We ran DFT (r2SCAN) on Sn3Au3Sr in #59 and found that its volume per atom is 24.1 A^3/atom.